Simulation summary

TASK run on Zn8SeTe7 (space group P-4m2) finished: mh* (harmonic average over directions) = 0.270 m₀
GAM run on Ta3Ga (space group P4/mmm) (remark: without LO-TO splitting) finished: top zone-centre optical mode = 225 cm-1
MACE-MPA-0 (machine-learned potential) run on Ni1 Pd1 Sr1 Zn1 (space group R3m) finished: frequency of the lowest Γ-point optical mode (negative values denote imaginary frequencies) = 54.83 cm-1
PBEsol+DMFT run on 2H-cuprous aluminate finished: highest long-lived on-site d-electron moment in the paramagnetic (PM) phase = 0.005 μ_B, largest unscreened (instantaneous) d-shell local moment = 0.364 μ_B